First-principles data

We ran r2SCAN-D4//ωB97X-D3(BJ) on the gas-phase dissociative ionization e⁻ + RuMe(CO)2 → Ru(CO)2 + CH3⁺ + 2 e⁻ (remark: not checked against measurements) and found that its Eth (thermochemical, 0 K) is 12.30 eV.
We ran HSE06 (relaxed in HSE06) on O vacancy in a-InGaZnO4 (quench rate 3 K/ps) (168-atom sample no. 2) (remark: a learned potential made the glass; not checked against measurements; corrected for the glass's own relaxation) and found that its long-range migration barrier from the lowest-energy site, charge state +2 is 1.68 eV.